formula & case & theory & remark & O 1s core-electron binding energy (CEBE) from the adsorbate-free substrate's vacuum level on a scale anchored to one measured line [eV] & O 1s binding energy shift relative to the substrate peak [eV] \\
\hline
α-cristobalite SiO2(101) with 4.9 Si-CH3 per nm² & O atom (in CO2; bonded to C, and to Si of the surface) of reacted CO2 (turned into C2H3O2 (with CH3 from the slab, on Si)), coverage 0.61 per nm² & PBEsol ΔSCF on r²SCAN+rVV10 geometries & its lab check passed, but had no case like this; other products may be lower & 537.93 & 1.13 \\